First-principles data

Crystal  Space group  System  Method  Remark  Result
Ti-Mo-Al compound TiMoAl4  -  thin film exposing the (001) face, film thickness ca. 12 Å, Miller indices {001} in the underlying tetragonal lattice, Nb substitution at the outermost Ti positions  HSE06  -  vacuum work function 4.02 eV
In5NP3As(11-20) surface  #160  thickness t = 8.1 Å  TM  -  ionisation energy 5.22 eV
spinel Mg2VO4  -  -  r2SCAN  -  DOS within ~0.4 eV of E_F 0.365 states/eV per atom; spin polarization near the Fermi level 100 %; highest spin moment of any atom 0.869 Bohr magnetons
Rh-Co-Al compound RhCo4Al5  #123  substitutional Ni on the Rh site, site fraction 1/4  r2SCAN  doubtful  a 2.867 Å; lattice parameter c 14.21 Å; ⟨d⟩ from the doped site to its 14 NNs 2.683 Å; volume change per atom 0.100 %
Cd4Se3Te  R3m  (11-20) surface, 4.4 Å film  HSE06  -  surface energy 0.22 J m⁻²
ordered In0.75Ga0.25Se  #187  substitutional P on the Se site (site 1 of 4), site fraction 1/24  rVV10  -  theoretical energy of the lowest unoccupied state relative to the highest occupied state 0.000 eV
Zr-Pd-In compound Zr3Pd12In  #123  neutral vacancy on the Zr sublattice (site 1 of 2), 32-atom cell, μ_i = μ_i(pure element)  r2SCAN  -  formation enthalpy 4.55 eV
Sr-Au-Cu compound SrAu2Cu  #166  -  PET-OMat-S (machine-learned potential)  -  atomic volume 23.2 Å³/atom
InGa4AsSb4  Cm  neutral As interstitial, 30-atom cell  r2SCAN  -  largest displacement magnitude among host-lattice atoms 0.776 Å
Rb3O4F(100) surface  #139  thickness t = 10.1 Å  PBEsol  -  DOS within ~0.2 eV of E_F 1.520 states/eV per atom
ordered InP0.5As0.5  #8  substitutional C on the P site (site 1 of 4), site fraction 1/8  HSE06  -  theoretical largest spacing between adjacent energy levels near the Fermi level 0.687 eV; theoretical energy of the lowest unoccupied state relative to the highest occupied state 0.000 eV
AcZnAsO  P4/nmm  (101) surface, 11.3 Å film  r2SCAN  -  ionisation energy 2.67 eV
Ta4GaAlC2  P-6m2  B substituting for C, 1 in 8  PBEsol  -  DOS within ~0.4 eV of E_F 0.324 states/eV per atom
CuBSSe(010) surface  #9  thickness t = 7.2 Å  HISS  -  theoretical band-gap energy 2.68 eV
TaNi6Ga  P-6m2  neutral Ni vacancy (site 2 of 2), 24-atom cell, from the pure elements  r2SCAN+rVV10  -  formation enthalpy 1.67 eV
Ca-La-Zn compound Ca2LaZn3  #123  (110) facet, thickness t = 10.2 Å  r2SCAN  -  DOS within ~0.2 eV of E_F 0.860 states/eV per atom
Mg-Pd-Sn compound MgPd4Sn2  #166  (0001) facet, thickness t = 14.5 Å  r2SCAN  -  vacuum work function 4.32 eV
lanthanum vanadium oxide (LaVO4)  #14  substitutional Ti on the La site, site fraction 1/4  PBEsol+DMFT  -  largest lasting magnetic moment of any d shell in the paramagnetic regime 0.921 Bohr magnetons; largest unscreened (instantaneous) d-shell local moment 1.626 Bohr magnetons
tantalum titanium oxide (TaTi5O12)  #12  -  BEEF-vdW  -  DOS within ~0.4 eV of E_F 0.498 states/eV per atom
MgMn2P2O8F2  #2  -  LDA  -  theoretical energy of the lowest unoccupied state relative to the highest occupied state 0.398 eV
ZrTiSnS6  -  sheet  r2SCAN  -  electron affinity (EA) 5.96 eV
Pt-Ag compound Pt3Ag2  #12  -  EAM (force field)  -  atomic volume 15.3 Å³/atom
iron silicide (FeSi)  #221  substitutional Re on the Fe site, site fraction 1/16  PET-OMat-S (machine-learned potential)  -  substitution energy E_sub 1.24 eV
strontium copper chromium arsenide (SrCuCrAs2)  #119  -  PBEsol  -  v_t (polycrystal) 2.164 km s⁻¹; Debye temperature (elastic) 267.8 K
iron silver copper oxide (FeAgCuO4)  #15  substitutional Pb on the Ag site, site fraction 1/4  v2-sregTM  -  DOS within ~0.4 eV of E_F 0.407 states/eV per atom; spin polarization near the Fermi level -53.88 %; total spin magnetic moment of the cell 6.625 Bohr magnetons; highest spin moment of any atom 1.834 Bohr magnetons
Cs3H2F(001) surface  #71  thickness t = 19.6 Å  r2SCAN+D3(BJ)-ATM  -  ionisation energy 3.14 eV
Sc-Hf-Zr compound ScHfZr6  #187  neutral Zr self-interstitial, 24-atom supercell  r2SCAN  -  DOS within ~0.4 eV of E_F 0.986 states/eV per atom
Nb-Rh-Co compound Nb2RhCo2  #127  (100) facet, thickness t = 13.5 Å  r2SCAN  -  vacuum work function 4.07 eV
Mg-Ni-Cu compound Mg2NiCu  #225  (110) facet, thickness t = 4.3 Å  r2SCAN  -  surface energy 1.08 J m⁻²
ZrPd8  Immm  -  HSE12s  -  theoretical band-gap energy 0.00 eV
Sr-Mg-La-In compound SrMgLaIn  #99  (110) facet, thickness t = 13.9 Å  rVV10  doubtful: it includes the strain energy of another functional's geometry  surface energy 0.72 J m⁻²
Sc2InAl3N6  P-3m1  neutral N interstitial, 48-atom cell, from the pure elements  PBEsol  -  formation enthalpy 3.90 eV